An O atom (bonded to 2 In and 1 Zn at 1.89 to 2.05 Å) in a-InGaZnO (In:Ga:Zn = 1:1:4) (defect-free quenched configuration #1) was studied in LAK on r2SCAN geometries (remark: such values missed their lab check; a learned potential made the glass), where its ¹⁷O quadrupolar coupling constant C_Q equals 4.25 MHz.
An O atom (neighbours Ga at 1.88 Å (which has 4 O), Ga at 1.89 Å (4 O), Ga at 2.01 Å (4 O); 2.16 Å from the defect) at an O vacancy holding one H (charge +1; as H on metal; the missing O was bonded to 2 In and 2 Ga; nearest metals Ga at 1.8 Å, In at 2.1 Å, Ga at 2.3 Å, In at 2.5 Å and In at 3.6 Å) in InGaZnO4 (amorphous, quench rate = 270 K/ps) was studied in LAK on r2SCAN geometries (remark: such values missed their lab check; a learned potential made the glass), where its ¹⁷O quadrupolar coupling constant C_Q equals 5.40 MHz and its asymmetry parameter of the nuclear quadrupole interaction equals 0.41.
An O atom (bonded to 4 In; 3.84 Å from the defect) at an O vacancy holding two H (charge 0; as two H on metals; the missing O was bonded to 4 In; nearest metals In at 2.0 Å, In at 2.2 Å, In at 2.3 Å, In at 2.6 Å and In at 3.7 Å) in amorphous form of In2O3 was studied in HSE06 on r2SCAN geometries (remark: such values missed their lab check; a learned potential made the glass), where its ¹⁷O quadrupolar coupling constant C_Q equals -2.57 MHz.
An O atom (bonded to 3 In and 1 Zn; 3.09 Å from the defect) at interstitial H (charge -1; as H on metal; nearest metals Ga at 1.6 Å, In at 2.2 Å, Zn at 3.2 Å, Zn at 3.3 Å and Zn at 3.3 Å) in a-InGaZnO (In:Ga:Zn = 3:1:2) was studied in LAK on r2SCAN geometries (remark: such values missed their lab check; a learned potential made the glass; usually not the lowest form at this charge; the sign means little, as η is near 1), where its ¹⁷O quadrupolar coupling constant C_Q equals 1.54 MHz.
An O atom (bonded to 3 In and 1 Ga; 2.95 Å from the defect) at an O vacancy holding two H (charge +2; as one H on metal and a hydroxyl; the missing O was bonded to 4 In; nearest metals In at 2.0 Å, In at 2.3 Å, In at 2.4 Å, In at 2.7 Å and In at 3.6 Å) in amorphous In-Ga-Zn oxide (In:Ga:Zn = 2:1:1) was studied in LAK on r2SCAN geometries (remark: such values missed their lab check; a learned potential made the glass), where its ¹⁷O quadrupolar coupling constant C_Q equals 2.60 MHz.
An O atom (bonded to 3 Ga; 2.85 Å from the defect) at an O vacancy holding one H (charge -1; as H on metal; the missing O was bonded to 3 Ga; nearest metals Ga at 1.4 Å, In at 2.1 Å, Zn at 2.4 Å, Ga at 3.3 Å and Ga at 3.4 Å) in a-InGaZnO (In:Ga:Zn = 1:3:2) was studied in HSE06 on r2SCAN geometries (remark: such values missed their lab check; a learned potential made the glass; metals trap two of the electrons, and in HSE06 such forms are almost never as stable as charge +1), where its ¹⁷O quadrupolar coupling constant C_Q equals 5.79 MHz.
An O atom (bonded to 2 In and 1 Ga; 2.72 Å from the defect) at interstitial H (charge -1; as H on metal; nearest metals In at 1.9 Å, In at 2.0 Å, Zn at 3.1 Å, Zn at 3.2 Å and In at 3.3 Å) in a-InGaZnO (In:Ga:Zn = 2:1:2) was studied in r²SCAN (remark: such values missed their lab check; a learned potential made the glass; the structure isn't a minimum in HSE06; usually not the lowest form at this charge), where its ¹⁷O quadrupolar coupling constant C_Q equals 5.83 MHz and its asymmetry parameter of the nuclear quadrupole interaction equals 0.07.
An O atom (bonded to 3 In at 2.04 to 2.18 Å) in amorphous ternary oxide containing indium and gallium in a mole ratio of 1 to 1 (defect-free quenched configuration #2) was studied in r²SCAN (remark: such values missed their lab check; a learned potential made the glass; the sign means little, as η is near 1), where its ¹⁷O quadrupolar coupling constant C_Q equals 5.28 MHz and its asymmetry parameter of the nuclear quadrupole interaction equals 0.95.
Within LAK on r2SCAN geometries, an O atom (bonded to 2 In and 2 Ga; to 1 In and 2 Ga without the defect; 3.89 Å from the defect) at interstitial H (charge -1; as a hydroxyl; nearest metals In at 2.6 Å, Ga at 2.6 Å, Ga at 2.8 Å, In at 2.8 Å and In at 3.1 Å) in a-InGaZnO (In:Ga:Zn = 10:1:1) (remark: such values missed their lab check; a learned potential made the glass; it may ionize in a larger cell; metals trap two of the electrons, and in HSE06 such forms are almost never as stable as charge +1; includes a lasting rearrangement of the glass) is found to have a ¹⁷O quadrupolar coupling constant C_Q of 2.93 MHz.
An O atom (bonded to 3 In and 1 Ga; 2.70 Å from the defect) at an O vacancy holding one H (charge -1; as H on metal; the missing O was bonded to 4 In; nearest metals Ga at 1.6 Å, In at 2.2 Å, In at 2.3 Å, In at 2.6 Å and In at 3.7 Å) in amorphous ternary oxide containing indium and gallium in a mole ratio of 3 to 1 was studied in HSE06 on r2SCAN geometries (remark: such values missed their lab check; a learned potential made the glass; it may ionize in a larger cell; metals trap two of the electrons, and in HSE06 such forms are almost never as stable as charge +1), where its ¹⁷O quadrupolar coupling constant C_Q equals 3.69 MHz.
Within r²SCAN, an O atom (bonded to 2 In and 1 Ga; 3.01 Å from the defect) at an O vacancy (charge +2; the missing O was bonded to 2 In, 1 Ga and 1 Zn; nearest metals Zn at 2.5 Å, In at 2.8 Å, Ga at 2.8 Å, In at 3.3 Å and In at 3.5 Å) in a-InGaZnO (In:Ga:Zn = 3:2:1) (remark: such values missed their lab check; a learned potential made the glass; includes a lasting rearrangement of the glass) is found to have a ¹⁷O quadrupolar coupling constant C_Q of 5.28 MHz and an asymmetry parameter of the nuclear quadrupole interaction of 0.68.
An O atom (bonded to 3 Ga; 2.70 Å from the defect) at an O vacancy holding one H (charge -1; as H on metal; the missing O was bonded to 3 Ga; nearest metals Ga at 1.6 Å, In at 1.8 Å, Ga at 2.1 Å, Ga at 3.1 Å and Ga at 3.4 Å) in amorphous In-Ga oxide (In:Ga = 1:5) was studied in LAK on r2SCAN geometries (remark: such values missed their lab check; a learned potential made the glass; metals trap two of the electrons, and in HSE06 such forms are almost never as stable as charge +1), where its ¹⁷O quadrupolar coupling constant C_Q equals 4.34 MHz.
An O atom (bonded to 1 In and 2 Ga at 1.88 to 2.17 Å) in amorphous In-Ga-Zn oxide (In:Ga:Zn = 2:3:1) (defect-free, quenched sample 2) was studied in r²SCAN (remark: such values missed their lab check; a learned potential made the glass), where its ¹⁷O quadrupolar coupling constant C_Q equals 4.84 MHz and its asymmetry parameter of the nuclear quadrupole interaction equals 0.39.
Within r²SCAN, an O atom (bonded to 2 In and 2 Zn; 2.92 Å from the defect) at an O vacancy holding two H (charge +2; as one H on metal and a hydroxyl; the missing O was bonded to 1 In and 3 Zn; nearest metals Zn at 2.0 Å, Zn at 2.0 Å, In at 2.1 Å, Zn at 2.4 Å and Zn at 3.6 Å) in a-InGaZnO (In:Ga:Zn = 1:1:2) (remark: such values missed their lab check; a learned potential made the glass) is found to have a ¹⁷O quadrupolar coupling constant C_Q of -3.33 MHz and an asymmetry parameter of the nuclear quadrupole interaction of 0.69.
An O atom (bonded to 1 In and 2 Ga; to 2 In and 2 Ga without the defect; 3.35 Å from the defect) at an O vacancy holding one H (charge -1; as H on metal; the missing O was bonded to 3 In and 1 Ga; nearest metals In at 1.7 Å, Ga at 2.2 Å, In at 2.2 Å, Ga at 2.5 Å and Ga at 3.5 Å) in amorphous ternary oxide containing indium and gallium in a mole ratio of 2 to 1 was studied in LAK on r2SCAN geometries (remark: such values missed their lab check; a learned potential made the glass; metals trap two of the electrons, and in HSE06 such forms are almost never as stable as charge +1), where its ¹⁷O quadrupolar coupling constant C_Q equals 4.75 MHz.
An O atom (bonded to 1 In, 1 Ga and 1 Zn; 3.06 Å from the defect) at an O vacancy (charge +2; the missing O was bonded to 2 In and 2 Zn; nearest metals Zn at 2.2 Å, Zn at 2.7 Å, In at 2.9 Å, Ga at 3.1 Å and Ga at 3.1 Å) in a-InGaZnO (In:Ga:Zn = 3:1:1) was studied in LAK on r2SCAN geometries (remark: such values missed their lab check; a learned potential made the glass), where its ¹⁷O quadrupolar coupling constant C_Q equals 4.45 MHz.